Calculated properties

Calculations on Pt2CoPdNi4Si4 in Amm2 (-1% biaxial strain in the (001) plane) with r2SCAN meta-GGA yield an average volume per atom of 12.1 Å³/atom.
With DFT (PBEsol), we obtain for AgScSi2 in P4/nmm a second-order elastic constant C33 of 150.5 GPa, a second-order elastic constant C44 of 55.13 GPa, a Poisson's ratio (Voigt–Reuss–Hill average) of 0.272, a vL (polycrystal) of 5.739 km/s, a transverse wave speed cT in a polycrystalline solid of 3.211 km/s and a θD from the mean sound velocity of 419.1 K.
With r2SCAN meta-GGA, we obtain for Al4Ga3N3As4 in Imm2 a ΔEf of -0.47 eV atom⁻¹.
With MACE-MPA-0 (machine-learned potential), we obtain for Fe4Ti3 in I4/mmm a second-order elastic constant C44 of 79.08 GPa, a Poisson's ratio (Voigt–Reuss–Hill average) of 0.295, a vL (polycrystal) of 5.957 km/s, a transverse wave speed cT in a polycrystalline solid of 3.214 km/s and a θD from the mean sound velocity of 447.4 K.
Calculations on In3As2Sb in P31m with PET-OMAD-S (machine-learned potential) yield a ΔEf of -0.14 eV atom⁻¹.
Calculations on ordered AlO3Br0.5Cl0.5 in R3m (in the unit cell of Tl2O6BrCl) with r²SCAN0+SOC yield a computed lowest direct band-gap energy E_dir of 4.212 eV.
With PET-MAD-S 1.6 (machine-learned potential), we obtain for ordered GeCdS1.5Te0.5 in Cm (remark: without LO-TO splitting) a top zone-centre optical mode of 295 cm⁻¹.
With DFT (PBEsol), we obtain for NiVSi in Pnma (+1.2% [001] uniaxial strain) a density of electronic states g(E) within roughly 0.4 eV on either side of the Fermi level of 0.788 states/eV per atom, an E(ε) − E(0) of 1.071 meV atom⁻¹ and a uniaxial stress σ (positive in tension) of 2.539 GPa.
With mTASK, we obtain for Pd2Co5Pt3 in P3m1 (in the unit cell of Fe3Co5Pd2) a net magnetization of 1.18 μ_B/atom.
With SevenNet-0 (machine-learned potential), we obtain for VLaSrO4 in Cmcm an average volume per atom of 14.0 Å³/atom.
With DFT (PBEsol), we obtain for InScY2P4 in I-4m2 a density of electronic states g(E) within roughly 0.2 eV on either side of the Fermi level of 0.135 states/eV per atom.
With mBJ, we obtain for Cd3BeMg2Te6 in P3m1 (-1.5% biaxial strain in (0001), no Poisson relaxation) an electron effective mass of 0.20 m_e.
With HSE06 hybrid DFT, we obtain for manganese silicon telluride in P-31c (under an applied pressure of 3 GPa) (remark: not the ground state) a net magnetization of 1.29 μ_B/atom.
With r2SCAN meta-GGA, we obtain for GaPd2Pt in P4/mmm a ΔEf of -0.46 eV atom⁻¹.
Calculations on CuTa2Ti in P4mm with r2SCAN meta-GGA yield an average volume per atom of 16.2 Å³/atom.
With r2SCAN meta-GGA, we obtain for MgCeRu2P2 in P-3m1 an average volume per atom of 16.4 Å³/atom.